| formula | symmetry | system | functional | remark | result |
|---|---|---|---|---|---|
| 4H-SiC | P63mc | interstitial Ag, net spin 1 μB at charge 0 and 0 μB at charge -1, in a metastable form at charge -1 | HISS | one charge is never the lowest (negative U); such values missed their lab check | emission width at 0 K (hole capture at charge -1) 0.41 eV |
| diamond cubic Si | Fd-3m | vacancy of Si next to a vacancy of Si, net spin 1 μB at charge +1 and 0 μB at charge 0 | DD-r2SCAN | may be a broken-symmetry spin state; such values missed their lab check | emission width at 0 K (electron capture at charge +1) 0.09 eV; emission width at 0 K (hole capture at charge 0) 0.07 eV |
| monoclinic HfO2 | P21/c | As on Hf's site, net spin 1 μB at charge -4 and 0 μB at charge -5 | DFT-HSE06 | it has rearranged away from the named sites; one charge is never the lowest (negative U); the host also self-traps holes; such values missed their lab check | emission width at 0 K (hole capture at charge -5) 0.45 eV |
| β-Si3N4 | P63/m | Ta on Si's site, net spin 1 μB at charge 0 and 0 μB at charge -1 | DFT-r2SCAN | the spin is unsure; a lower electronic state was found; such values missed their lab check | emission width at 0 K (hole capture at charge -1) 0.63 eV |
| diamond-cubic Ge | Fd-3m | C on Ge's site next to a vacancy of Ge, net spin 1 μB at charge -1 and 2 μB at charge -2 | DD-r2SCAN | the spin is unsure; depends on the cell's size; such values missed their lab check | emission width at 0 K (electron capture at charge -1) 0.06 eV; emission width at 0 K (hole capture at charge -2) 0.04 eV |
| gallium(III) nitride | - | point defect Ag_Ga, N↑ − N↓ equivalent to 3 μB at q = +1 and 2 μB at q = 0 | DFT-r2SCAN | such values missed their lab check | emission width at 0 K (electron capture at charge +1) 0.32 eV |
| bixbyite indium sesquioxide | Ia-3, No. 206 | point defect Bi_In, on In bonded to 6 O at 2.19 Å on average, magnetization 0 μB per cell at charge +2 and 1 μB per cell at charge +1, not the lowest-energy form at charge +2 | DD-r2SCAN | the host also self-traps holes; such values missed their lab check | emission width at 0 K (hole capture at charge +1) 0.54 eV |
| zinc-blende Si0.5Ge0.5 | - | point defect Hg_Si, chemically ordered alloy, total spin moment of 2 μ_B in the 0 charge state and 1 μ_B in the -1 charge state | DFT-HSE06 | the spin is unsure; such values missed their lab check | emission width at 0 K (hole capture at charge -1) 0.05 eV |
| gallium(III) phosphide | - | point defect Ru_Ga, N↑ − N↓ equivalent to 2 μB at q = -1 and 3 μB at q = -2 | HISS | the spin is unsure; such values missed their lab check | emission width at 0 K (electron capture at charge -1) 0.15 eV; emission width at 0 K (hole capture at charge -2) 0.16 eV |
| β-gallia | - | point defect Cr_Ga, on Ga bonded to 6 O at 2.00 Å on average, magnetization 1 μB per cell at charge +2 and 2 μB per cell at charge +1, not the lowest-energy form at charge +2 | DD-r2SCAN | may be a broken-symmetry spin state; such values missed their lab check | emission width at 0 K (electron capture at charge +2) 0.67 eV |
| aluminium nitride | - | point defect V_Al, N↑ − N↓ equivalent to 3 μB at q = 0 and 2 μB at q = -1 | DD-r2SCAN | such values missed their lab check | emission width at 0 K (electron capture at charge 0) 0.41 eV; emission width at 0 K (hole capture at charge -1) 0.49 eV |
| indium gallium zinc oxide | P2/m, No. 10 | V_Ga-V_O, cation-ordered cell, O site with 2 Ga + 2 Zn neighbours and average bond length 1.99 Å, M = 1 μB at charge 0, M = 0 μB at charge -1 | DFT-r2SCAN | such values missed their lab check | emission width at 0 K (electron capture at charge 0) 0.37 eV |
| alpha-Al2O3 | R-3c | interstitial C, net spin 1 μB at charge +1 and 0 μB at charge 0, in a metastable form at charge +1 | DFT-HSE06 | one charge is never the lowest (negative U); such values missed their lab check | emission width at 0 K (electron capture at charge +1) 0.84 eV; emission width at 0 K (hole capture at charge 0) 0.79 eV |
| indium(III) phosphide | - | point defect O_P, N↑ − N↓ equivalent to 0 μB at q = +1 and 1 μB at q = 0 | DFT-HSE06 | such values missed their lab check | emission width at 0 K (hole capture at charge 0) 0.13 eV |
| sinoite (disilicon dinitride oxide) | - | point defect V_N, N↑ − N↓ equivalent to 0 μB at q = +1 and 1 μB at q = 0 | DFT-HSE06 | the same atoms are lower as another defect; such values missed their lab check | emission width at 0 K (electron capture at charge +1) 0.60 eV; emission width at 0 K (hole capture at charge 0) 0.58 eV |
| CuAu-I ordered In0.5Ga0.5As | P-4m2 | technetium dopant on a gallium site, N↑ − N↓ equivalent to 1 μB at q = +1 and 0 μB at q = 0 | DD-r2SCAN | such values missed their lab check | emission width at 0 K (electron capture at charge +1) 0.09 eV; emission width at 0 K (hole capture at charge 0) 0.09 eV |